{"compound": "amorphous Si3N4 surface with 4.3 NH2 nm⁻² and 4.3 NH nm⁻²", "system": "SiH3(NSi2H6) adsorbed, 1.16 nm² periodic slab model", "method": "transition-state theory on rev-vdW-DF2//r2SCAN+rVV10", "remark": "not checked against measurements; one patch of a glass that a learned potential made; the slab has a lower form", "Arrhenius activation energy Ea,des for desorption of the intact molecule, T = 250 °C [eV]": 0.52, "common logarithm of k_des in s⁻¹ for the molecularly adsorbed species leaving intact at 150 °C": 11.2, "common logarithm of k_des in s⁻¹ for the molecularly adsorbed species leaving intact at 250 °C": 12.4}
{"compound": "methylated amorphous SiO2 (a model of SiOCH), with 2.8 Si-CH3 and 1.4 OH per nm²", "system": "PCl3 adsorbed, 1.45 nm² cell", "method": "transition-state theory on rev-vdW-DF2//r2SCAN+rVV10", "remark": "not checked against measurements; one patch of a glass that a learned potential made; the slab may have a lower form", "Arrhenius activation energy Ea,des for desorption of the intact molecule, T = 250 °C [eV]": 0.36, "common logarithm of k_des in s⁻¹ for the molecularly adsorbed species leaving intact at 150 °C": 11.8, "common logarithm of k_des in s⁻¹ for the molecularly adsorbed species leaving intact at 250 °C": 12.6}
{"compound": "clean tungsten (110) surface", "system": "HfCl4 adsorbed on a full inhibitor layer of trimethoxy(phenyl)silane (bound by SiPh(OMe)3 → SiC9H13O3* + ½ H2; 1.3 per nm²), 1.48 nm² periodic slab model", "method": "transition-state theory on optB88-vdW//r2SCAN+rVV10", "remark": "not checked against measurements; the inhibitors move aside, over an unknown barrier; with estimated vibrations", "Arrhenius activation energy Ea,des for desorption of the intact molecule, T = 250 °C [eV]": 1.38, "common logarithm of k_des in s⁻¹ for the molecularly adsorbed species leaving intact at 150 °C": 1.8, "common logarithm of k_des in s⁻¹ for the molecularly adsorbed species leaving intact at 250 °C": 5.0, "common logarithm of k_des in s⁻¹ for the molecularly adsorbed species leaving intact at 350 °C": 7.1}
{"compound": "bare Ru(0001)", "system": "dicarbonyl(cyclopentadienyl)cobalt adsorbed, 1.01 nm² cell", "method": "transition-state theory on optB88-vdW//r2SCAN+rVV10", "remark": "not checked against measurements", "Arrhenius activation energy Ea,des for desorption of the intact molecule, T = 250 °C [eV]": 3.12, "common logarithm of k_des in s⁻¹ for the molecularly adsorbed species leaving intact at 150 °C": -17.7, "common logarithm of k_des in s⁻¹ for the molecularly adsorbed species leaving intact at 250 °C": -10.6, "common logarithm of k_des in s⁻¹ for the molecularly adsorbed species leaving intact at 350 °C": -5.8, "common logarithm of k_des in s⁻¹ for the molecularly adsorbed species leaving intact at 450 °C": -2.4}
{"compound": "clean molybdenum (110) surface", "system": "methoxytrimethylsilane adsorbed, 1.12 nm² periodic slab model", "method": "transition-state theory on r2SCAN+rVV10", "Arrhenius activation energy Ea,des for desorption of the intact molecule, T = 250 °C [eV]": 0.99, "base-10 logarithm of the Arrhenius A factor for non-dissociative desorption in s⁻¹ at 250 °C": 18.0, "common logarithm of k_des in s⁻¹ for the molecularly adsorbed species leaving intact at 150 °C": 6.1, "common logarithm of k_des in s⁻¹ for the molecularly adsorbed species leaving intact at 250 °C": 8.4, "common logarithm of k_des in s⁻¹ for the molecularly adsorbed species leaving intact at 350 °C": 9.9, "common logarithm of k_des in s⁻¹ for the molecularly adsorbed species leaving intact at 450 °C": 11.0}
{"compound": "unpassivated a-HfO2 slab without adsorbates", "system": "tetrakis(dimethylamido)hafnium adsorbed, 1.19 nm² periodic slab model", "method": "transition-state theory on optB88-vdW//r2SCAN+rVV10", "remark": "not checked against measurements; one patch of a glass that a learned potential made; the adsorbed molecule has a nearly broken bond", "Arrhenius activation energy Ea,des for desorption of the intact molecule, T = 250 °C [eV]": 3.53, "common logarithm of k_des in s⁻¹ for the molecularly adsorbed species leaving intact at 150 °C": -18.7, "common logarithm of k_des in s⁻¹ for the molecularly adsorbed species leaving intact at 250 °C": -10.7, "common logarithm of k_des in s⁻¹ for the molecularly adsorbed species leaving intact at 350 °C": -5.2, "common logarithm of k_des in s⁻¹ for the molecularly adsorbed species leaving intact at 450 °C": -1.3}
{"compound": "clean copper (111) surface", "system": "N,N-dimethylaniline adsorbed, 0.88 nm² periodic slab model", "method": "transition-state theory on rev-vdW-DF2//r2SCAN+rVV10", "remark": "this method missed its lab check on desorption", "Arrhenius activation energy Ea,des for desorption of the intact molecule, T = 250 °C [eV]": 0.87, "common logarithm of k_des in s⁻¹ for the molecularly adsorbed species leaving intact at 150 °C": 6.9, "common logarithm of k_des in s⁻¹ for the molecularly adsorbed species leaving intact at 250 °C": 8.9, "common logarithm of k_des in s⁻¹ for the molecularly adsorbed species leaving intact at 350 °C": 10.2, "common logarithm of k_des in s⁻¹ for the molecularly adsorbed species leaving intact at 450 °C": 11.2}
{"compound": "amorphous Al2O3 surface with an OH density of 7.2 nm⁻²", "system": "Mo(CO)6 adsorbed on a full inhibitor layer of methanesulfonic acid (bound by MeSO3H + OH* → CH3SO3* + H2O; 3.6 per nm²), less one molecule per cell,, 1.11 nm² periodic slab model", "method": "transition-state theory on r2SCAN+rVV10", "remark": "not checked against measurements; one patch of a glass that a learned potential made; the slab has a lower form; with estimated vibrations", "Arrhenius activation energy Ea,des for desorption of the intact molecule, T = 250 °C [eV]": 0.64, "base-10 logarithm of the Arrhenius A factor for non-dissociative desorption in s⁻¹ at 250 °C": 16.4, "common logarithm of k_des in s⁻¹ for the molecularly adsorbed species leaving intact at 150 °C": 8.8, "common logarithm of k_des in s⁻¹ for the molecularly adsorbed species leaving intact at 250 °C": 10.3, "common logarithm of k_des in s⁻¹ for the molecularly adsorbed species leaving intact at 350 °C": 11.3}
{"compound": "clean (100) surface of TiN", "system": "bis(ethylcyclopentadienyl)ruthenium adsorbed on a full inhibitor layer of bis(dimethylamino)dimethylsilane (bound by SiMe2(NMe2)2 → SiC4H12N* + C2H6N*; 1.1 per nm²), less one molecule per cell,, 1.78 nm² periodic slab model", "method": "transition-state theory on rev-vdW-DF2//r2SCAN+rVV10", "remark": "not checked against measurements; with estimated vibrations", "Arrhenius activation energy Ea,des for desorption of the intact molecule, T = 250 °C [eV]": 0.83, "common logarithm of k_des in s⁻¹ for the molecularly adsorbed species leaving intact at 150 °C": 8.4, "common logarithm of k_des in s⁻¹ for the molecularly adsorbed species leaving intact at 250 °C": 10.3, "common logarithm of k_des in s⁻¹ for the molecularly adsorbed species leaving intact at 350 °C": 11.5}